Computed values

With HSE, we obtain for ordered Hf0.5Ti0.5B2 (space group Immm) a DOS within ~0.2 eV of EF of 0.103 states/eV per atom. With DFT-LDA, we obtain for HgInPTe (space group R3m) ((10-10) in-plane biaxial strain of +3%, no out-of-plane cell relaxation) a DOS within ~0.2 eV of EF of 0.053 states/eV per atom, an energy difference ΔE with respect to the unstrained lattice of 20.04 meV per atom and an average in-plane normal stress (+ tensile, − compressive) of 3.454 GPa. With r2SCAN+rVV10, we obtain for MoIr (space group P4/mmm) a DOS within ~0.2 eV of EF of 0.469 states/eV per atom, a mean magnitude of the group velocity on the Fermi surface of 7.789 10⁵ m/s, a ħω_p (directional average) of 7.628 eV, a Drude ħω_p (ab-plane component) of 7.875 eV, an unscreened plasma frequency along c of 7.106 eV and a direction-averaged resistivity scaling figure of merit (ρ0λ) of 7.509 10⁻¹⁶ Ω m². Calculations on Co2GeTi (space group Fm-3m) ((110) biaxial strain, ε = +2%) with GGA-PBEsol yield a DOS within ~0.2 eV of EF of 0.412 states/eV per atom, a mean magnitude of the group velocity on the Fermi surface of 2.539 10⁵ m/s, an electron spin polarization in an energy window around EF of 26.43 %, a largest local spin magnetic moment μ_spin of 1.022 Bohr magnetons, an energy difference ΔE with respect to the unstrained lattice of 10.54 meV per atom and an average in-plane normal stress (+ tensile, − compressive) of 6.787 GPa. With HSE, we obtain for Ir2Mg3Si2Zn (space group P3m1) a DOS within ~0.2 eV of EF of 0.166 states/eV per atom. With r²SCAN, we obtain for CoPtNiSi3 (space group R3m) a DOS within ~0.2 eV of EF of 0.480 states/eV per atom. Calculations on Ag4Rh (space group I4/m) (uniaxial strain ∥ [001]: -1.2%) with r²SCAN yield a DOS within ~0.2 eV of EF of 0.411 states/eV per atom, an energy difference ΔE with respect to the unstrained lattice of 0.454 meV per atom and a uniaxial stress (tension positive) of -0.719 GPa. Calculations on TaAg2In (space group P4mm) (on the lattice of ZrAg2In) with MS1 yield a DOS within ~0.2 eV of EF of 0.473 states/eV per atom and a mean magnitude of the group velocity on the Fermi surface of 5.498 10⁵ m/s. With GGA-PBEsol, we obtain for Sn4SiGe3 (space group R3m) a DOS within ~0.2 eV of EF of 0.128 states/eV per atom. Calculations on OV (space group R-3m) with rev-vdW-DF2 yield a DOS within ~0.2 eV of EF of 0.707 states/eV per atom and a mean magnitude of the group velocity on the Fermi surface of 4.555 10⁵ m/s. With DFT-LDA, we obtain for LaP2Ru2 (space group I4/mmm) a DOS within ~0.2 eV of EF of 0.562 states/eV per atom. Calculations on CuGeSr (space group P6_3/mmc) ((11-20) biaxial strain, ε = +0.8%) with DFT-LDA yield a DOS within ~0.2 eV of EF of 0.764 states/eV per atom, an energy difference ΔE with respect to the unstrained lattice of 0.709 meV per atom and an average in-plane normal stress (+ tensile, − compressive) of 0.741 GPa.